Computed values

Crystal  Space group  Case  Method  Remark  Result
YScO3  R-3  (10-11) surface, 9.1 Å film  HSE03+SOC  doubtful: it includes the strain energy of another functional's geometry  surface energy 1.7 J/m2
ordered Pt3Ge1.5Si0.5  #38  (010) surface plane, 3.5-Å-thick slab  HSE06  -  electron affinity 4.7 eV
LiRuF6  #149  neutral hydrogen in an interstitial position, 24-atom supercell  r2SCAN  -  largest shift of a host atom 0.284 Å
WSi7C8  #6  nitrogen on the carbon site (site 2 of 8), on 1 of 16 sublattice sites  PBEsol  -  density of states within about 0.4 eV of the Fermi level 0.190 states/eV per atom
Cu2SnP2  #164  (10-11) surface plane, 8.8-Å-thick slab  HSE06  doubtful: it includes the strain energy of another functional's geometry  surface energy 0.5 J/m2
Ba2Au5Ge3  #115  neutral argon in an interstitial position, relative to the pure elements, supercell of 30 atoms  r2SCAN+SOC  doubtful: it includes the strain energy of another functional's geometry  formation energy 3.6 eV
WCoNi2  I-4m2  neutral Co vacancy, 32-atom cell, from the pure elements  HSE06  doubtful: it includes the strain energy of another functional's geometry  formation energy 1.4 eV
rock-salt indium monophosphide  -  germanium on the phosphorus site, on 1 of 16 sublattice sites  r2SCAN+SOC  doubtful: it includes the strain energy of another functional's geometry  substitution energy 0.9 eV